{"formula": "hexagonal Sc₅Pb₃", "sg": "No. 193", "case": "(0001) facet", "xc": "r²SCAN+rVV10", "γ_surf [J m⁻²]": 1.17}